DFT results

1. MgCrF6 [P312], (11-20) surface, 12.0 Å film: HSE06 hybrid DFT (remark: doubtful: this k-mesh is coarse for a metal) electron affinity 9.3 eV
2. Sc2GaAlN4 [P2/m], Cd substituting for Al, 1 in 4: r2SCAN meta-GGA ΔE$_{sub}$ 5.5 eV
3. K$_3$ScH$_5$F [#1]: DD-RSH-CAM computed band gap E$_g$ 6.6 eV
4. Cd$_2$Zn$_4$S$_5$Se [#8], neutral interstitial lithium atom, 36-atom cell: rMS-RPBEl computed width of the largest electronic gap close to E$_F$ 1.450 eV, computed E$_{LUMO}$ − E$_{HOMO}$ 0.000 eV
5. orthorhombic BaCu$_2$S$_2$(001) slab, 15.3 Å film: DFT-LDA valence band maximum below the vacuum level 3.1 eV
6. Cu2SiS3 [Cmc21], (110) surface, 16.3 Å film: HSE06 hybrid DFT valence band maximum below the vacuum level 6.0 eV
7. KNaSn2Cl6 [R3], neutral Sn vacancy (6-fold site), 40-atom cell: RS-DDH computed E$_{LUMO}$ − E$_{HOMO}$ 2.361 eV
8. TaNb$_2$Mo$_2$Si$_{10}$ (tantalum niobium molybdenum silicide) [#69]: GGA-PBEsol wavenumber of the lowest-lying optical phonon at the Brillouin zone centre (negative if imaginary) 94.93 cm^-1
9. Cs2NiBr5 [I4mm], (100) surface, 15.0 Å film: HISS net spin moment 0.1 μB per atom
10. Co$_2$ZrSi$_2$ (cobalt zirconium silicide) [#139]: HSE06 hybrid DFT DOS within ~0.4 eV of E$_F$ 0.301 states/eV per atom
11. Mg-Rh compound MgRh$_2$ [#194], (10$\bar{1}$0) surface, 8.8 Å film: r2SCAN+rVV10 DOS within ~0.2 eV of E$_F$ 0.785 states/eV per atom
12. Pb$_2$CdS$_3$ (lead cadmium sulfide) [#71], (001) surface, 6.1 Å film: MGGAC electron affinity 4.4 eV